Simulation summary

Crystal	Symmetry	System	Theory	Remark	Result
Ti3C2Si	P63/mmc	-	optB88-vdW	-	mean density of states in a window of roughly ±0.4 eV centred on EF 0.302 states/eV per atom
BaOsO3	Pm-3m	-	r2SCAN	-	mean density of states in a window of roughly ±0.4 eV centred on EF 0.342 states/eV per atom; degree of spin polarisation around EF -26.99 %; largest atomic spin magnetic moment 1.012 Bohr magnetons
intermetallic Ta4Nb4Mo	I4/mmm, tetragonal	(110) face, 13.8 Å thick film	r2SCAN	-	vacuum work function 4.69 eV
Al3In2P2As3	C2, monoclinic	(100) face, 18.2 Å thick film	PBEsol	-	electron affinity 3.74 eV
intermetallic Zr2TiZn3	-	(101) thin film, thickness ≈ 12 Å, indexed as {310} in the underlying cubic cell, Cu substituted for the outermost Zn	PBEsol	-	mean nearest-neighbor separation 2.737 Å; geometric thickness (center to center of the outermost atoms) 11.16 Å; separation between a replacement atom and the closest atom in the rest of the thin film 2.664 Å
magnesium scandium manganese oxide MgSc2MnO6	R-3, rhombohedral	-	PBEsol	-	bulk modulus B 142 GPa
RbCsH2Cl4	I422, tetragonal	(100) face, 3.6 Å thick film	r²SCAN+SOC	doubtful: it includes the strain energy of another functional's geometry	specific surface energy 0.15 J m⁻²
yttrium neptunium hydride YNp3H8	Pm-3m, cubic	-	PBEsol	-	formation energy per atom -0.22 eV/atom